DFT results

r2SCAN ΔSCF on r2SCAN+rVV10 geometries predicts that an O atom (bonded to C and Hf; accepting an H bond from O; one of 4 alike) of intact adsorbed Hf(OMe)4 on Si(100)-(2×1) slab with one OH at the same end of every dimer in a row and one H at the opposite end (coverage = 0.85/nm2) (remark: its lab check passed, but had no case like this) has a core-level O 1s binding energy (from the vacuum level of the adsorbate-free surface, calibrated to one measured line) of 535.94 eV.

DFT-r2SCAN predicts that the Σ53 (6-41)[11-2] symmetric tilt grain boundary in fcc Al (remark: not checked against measurements) has a work of separation of 1.65 J/m².